Simulation summary

Mg_Zr–Si_Zr in monoclinic ZrO₂ (-1 charge state, S = 1/2, symmetry close to C1) was studied in r²SCAN on HSE06 geometries (remark: this charge is never the stable one), where its net spin on all the Mg atoms equals 0.00 electrons, its net spin on all the O atoms equals 1.03 electrons, its net spin on all the Si atoms equals 0.00 electrons and its net spin on all the Zr atoms equals -0.04 electrons.

The Os_Mg defect in MgO (charge -1, spin 1/2, about D4h symmetry) was studied in PBEsol on HSE06 geometries, where its net spin on all the Mg atoms equals 0.15 electrons, its net spin on all the O atoms equals 0.32 electrons and its net spin on all the Os atoms equals 0.53 electrons.